hexagonal Pt2SbTe (P-6m2) by r2SCAN+rVV10 => ρ_calc 12.52 g/cm^3, E_hull (compound itself excluded from the hull) 108 meV atom⁻¹, cohesive energy per atom 4.68 eV atom⁻¹, electronic DOS g(EF) 0.58 per eV per atom
trigonal Ni2BeGe2 (P-3m1) by r2SCAN => ρ_calc 7.26 g/cm^3, cohesive energy per atom 4.38 eV atom⁻¹, electronic DOS g(EF) 0.223 per eV per atom
orthorhombic KAlBr4 (P212121) by r2SCAN => ρ_calc 2.92 g/cm^3, E_hull (compound itself excluded from the hull) -42 meV atom⁻¹, cohesive energy per atom 3.22 eV atom⁻¹
rhombohedral MgGe3Te4 (R3m) by r2SCAN+rVV10 => ρ_calc 5.85 g/cm^3, cohesive energy per atom 3.28 eV atom⁻¹
cubic BaTiO3 by r2SCAN => ρ_calc 6.08 g/cm^3, E_hull (compound itself excluded from the hull) 9 meV atom⁻¹, cohesive energy per atom 6.45 eV atom⁻¹ [experiment: density 6.02 g/cm³ (cubic)]
rhombohedral Li2AuSb (R3m) by r2SCAN+rVV10 => ρ_calc 7.06 g/cm^3, E_hull (compound itself excluded from the hull) 33 meV atom⁻¹, cohesive energy per atom 2.99 eV atom⁻¹, electronic DOS g(EF) 0.02 per eV per atom
tetragonal Th2PoTe (P4/mmm) by r2SCAN+rVV10 => ρ_calc 11.30 g/cm^3, cohesive energy per atom 5.52 eV atom⁻¹
tetragonal Zr3Pb (I4/mmm) by r2SCAN => ρ_calc 8.63 g/cm^3, cohesive energy per atom 5.18 eV atom⁻¹, electronic DOS g(EF) 0.879 per eV per atom
monoclinic YMg2S3 (C2/m) by r2SCAN => ρ_calc 3.41 g/cm^3, E_hull (compound itself excluded from the hull) 130 meV atom⁻¹, cohesive energy per atom 4.48 eV atom⁻¹, electronic DOS g(EF) 0.38 per eV per atom
tetragonal AgCaTeF (P4/nmm) by r2SCAN+rVV10 => ρ_calc 5.98 g/cm^3, E_hull (compound itself excluded from the hull) 30 meV atom⁻¹, cohesive energy per atom 4.28 eV atom⁻¹
trigonal LiPd2H (P-3m1) by r2SCAN => ρ_calc 8.07 g/cm^3, E_hull (compound itself excluded from the hull) 133 meV atom⁻¹, cohesive energy per atom 3.23 eV atom⁻¹, electronic DOS g(EF) 0.25 per eV per atom
tetragonal Hf2Nb4Pt (I4/mmm) by r2SCAN => ρ_calc 11.87 g/cm^3, E_hull (compound itself excluded from the hull) 16 meV atom⁻¹, cohesive energy per atom 6.65 eV atom⁻¹, electronic DOS g(EF) 1.11 per eV per atom